{"compound": "wurtzite ZnO", "space_group": "P63mc", "system": "Pb on Zn's site, charge +1, spin 1/2, about C3v symmetry, nucleus: Zn with 4 O at 1.95 to 2.00 Å, 3.32 Å from the atom with the most spin, mean of 3 alike", "method": "HSE", "remark": "the isotropic part lacks core polarization", "⁶⁷Zn A-tensor principal value closest to zero [MHz]": -1.64, "zinc-67 hyperfine interaction along the principal axis of intermediate coupling strength [MHz]": -2.28, "principal component of A(⁶⁷Zn) with the largest absolute value [MHz]": -2.39}